Simulation summary

zinc-blende ZnSe (F-43m), interstitial Mg / DFT-HSE06 / nearest-neighbor Mg-Se distance (charge state +2): 2.49 Å